First-principles data

RPBE//r2SCAN+rVV10 predicts that the etch step *Hf + *OH + HF(g) → *Hf-F + H2O(g) (HF turning OH into H2O) on hydroxylated monoclinic HfO2(-111) slab with surface densities of 2.3 terminal OH, 2.3 bridging OH and 2.3 H2O per nm² (1.31 nm² cell) (remark: not checked against measurements) has a reaction barrier with respect to the adsorbed reactant of 0.24 eV, an ETS relative to the separated reactants of -0.23 eV and a barrier for the reverse step, starting from the adsorbed products of 0.66 eV.